Simulation summary

* Sn₂Zn₂Ba in P4/nmm, +2% biaxial strain parallel to (001), zero out-of-plane strain: DFT (PBEsol) (remark: doubtful) density of electronic states g(E) within roughly 0.2 eV on either side of the Fermi level 0.324 states/eV per atom
* Ga₂SeTe₂ in R3̄m: PBE+D3(BJ) density of electronic states g(E) within roughly 0.2 eV on either side of the Fermi level 0.389 states/eV per atom